- near-interfacial V_O defect with one N atom added, a-HfO2 on a-InGa3Zn2O8, 0.7 Å into the amorphous InGa3Zn2O8 from interface 1: HISS (remark: one site in one model; a nearby site is lower; a lower state of another sort isn't counted; a lower structure may be missing; includes a wider rearrangement of the stack; an unsure charge correction; not checked against measurements) energy released on binding a free N atom, with the Fermi level at the valence-band maximum of amorphous InGa3Zn2O8 11.68 eV, nitrogen binding energy (positive when bound, relative to the free atom) for a midgap Fermi level in amorphous InGa3Zn2O8 5.97 eV
- N-containing O vacancy near the interface of Al2O3 on an As-terminated In0.5Ga0.5As(001) surface, 1.0 Å into the amorphous Al2O3 from interface 1, the upper As-terminated (001) face of In0.5Ga0.5As against Al2O3: r²SCAN (remark: one site in one model; includes a wider rearrangement of the stack; not checked against measurements) nitrogen binding energy (positive when bound, relative to the free atom) for a charge-conserving reaction at q = 0 5.39 eV, binding energy (BE) relative to gas-phase atomic N (EF − E_VBM = 0 in In0.5Ga0.5As, positive means bound) 5.97 eV, BE w.r.t. free N atom (positive = bound, midgap EF in In0.5Ga0.5As) 6.06 eV, binding energy with respect to free atomic nitrogen for a Fermi level at the In0.5Ga0.5As conduction-band edge (positive means favourable) 6.16 eV